monoclinic Bi1 Mg2 Na3 O6 (space group C2/m, no. 12), Rb-for-Na substitution (site 1 of 2), 1/12 substitution by HSE => calculated gap between filled and empty levels 3.581 eV
tetragonal Cd1 F1 Ra1 Sb1 (space group P4/nmm, no. 129) by rMS-RPBEl => calculated gap between filled and empty levels 0.128 eV
hexagonal Al1 Ni1 S7 Y3 (space group P6_3, no. 173), As-for-S substitution (site 3 of 3), 1/14 substitution by r²SCAN0 => calculated gap between filled and empty levels 2.250 eV, net spin moment of the cell 3 μB, largest spin moment on one atom 1.486 μB
triclinic As1 Ba2 Ga1 O1 (space group P-1, no. 2) by GGA-PBEsol => calculated gap between filled and empty levels 0.000 eV
pilsenite (Bi4Te3) (space group R-3m, no. 166), Sb-for-Bi substitution (6-fold site), 6.25% Sb doping by r²SCAN+D3(BJ) (remark: doubtful: the k-points may have missed a band edge, or a crossing of bands) => calculated gap between filled and empty levels 0.026 eV
monoclinic As6 In8 P1 Sb1 (space group Cm, no. 8), neutral In vacancy (site 3 of 8), supercell size: 32 atoms by r²SCAN => calculated gap between filled and empty levels 0.000 eV
triclinic Cu1 F5 Hg1 (space group P-1, no. 2), Cd-for-Hg substitution, 1/4 substitution by HSE => calculated gap between filled and empty levels 2.142 eV, net spin moment of the cell 0.000 μB, largest spin moment on one atom 1.208 μB
In6AlP6As (space group R3m), neutral P vacancy (site 2 of 6), 42-atom cell by r²SCAN => calculated gap between filled and empty levels 0.000 eV, calculated widest gap near the Fermi level 0.226 eV
In5SnSb3Te (space group P1), Ge substituting for In (site 5 of 5), 1 in 15 by vdW-DF-C09 => calculated gap between filled and empty levels 0.000 eV
chalcopyrite copper indium sulfide by DFT-LDA => calculated gap between filled and empty levels 0.185 eV
monoclinic Br4 I2 K2 Te1 (space group C2/m, no. 12), neutral I antisite on the Te site, supercell size: 36 atoms by SOGGA => calculated gap between filled and empty levels 0.266 eV
triclinic arsenic tritelluride (space group P-1, no. 2), Bi-for-Te substitution (6-fold site), 1/21 substitution by HSE06+D3(BJ) => calculated gap between filled and empty levels 0.000 eV